Computed values

r²SCAN-D4//ωB97X-D3(BJ) gives the electron-induced loss of a singly charged bromine cation from gas-phase MoClBr4 leaving neutral MoClBr3 and 2 free electrons (remark: not checked against measurements) a thermodynamic energy threshold E_thr at 0 K of 13.24 eV.
r²SCAN+rVV10//rev-vdW-DF2 gives the reaction Rh(acac)(CO)2(g) + 3 NH3(g) → Rh(s) + 3 HCN(g) + 4 CO(g) + 13/2 H2(g) (acac: acetylacetonate) (remark: this method missed its lab check, putting depositions too far uphill) an E_elec(products) − E_elec(reactants) of 12.06 eV, a reaction free energy ΔG(T = 200 °C, pi = 1 bar for each gas) of 4.13 eV, a reaction free energy ΔG(T = 300 °C, pi = 1 bar for each gas) of 2.84 eV and a reaction free energy ΔG(T = 400 °C, pi = 1 bar for each gas) of 1.53 eV.
rev-vdW-DF2 predicts that Mg in place of one Si atom in the top plane of the Si-terminated IrSi(011) surface (axes b < a < c) has a height h of Mg above the top atoms of the bare surface of 0.49 angstrom, a shift of Mg from its lattice site of 0.51 angstrom, a shortest d(Mg–Ir) of 2.66 angstrom, a shortest d(Mg–Si) of 2.78 angstrom, a Bader effective charge of Mg of 1.40 e and a largest host-lattice atomic displacement u_max of 0.25 angstrom.
HSE06-D3(BJ)//r²SCAN+rVV10 gives the reaction RuCp2 → C10H9Ru* + H* (by C-H scission, and then H2O leaves to the gas, taking the surface's OH with it; RuCp2 = bis(cyclopentadienyl)ruthenium) on wurtzite-type CoO(0001) surface with a bridging OH coverage of 5.7 nm⁻² (model of the native oxide of Co) (surface cell area 1.40 nm²) (remark: not checked against measurements) a reaction energy to the adsorbed products, relative to the separated reactants of -0.54 eV, a reaction energy including product desorption, relative to the separated reactants of 0.58 eV and a desorption energy E_des of the gas-phase product of 1.12 eV.